First-principles data

HSE run on monoclinic HgCd₅S₅Se in Pm (remark: doubtful: it includes the strain energy of another functional's geometry) finished: enthalpy of mixing ΔH_mix from the R3m end members Cd₆S₅Se and Hg₆S₅Se = -1.795 meV atom⁻¹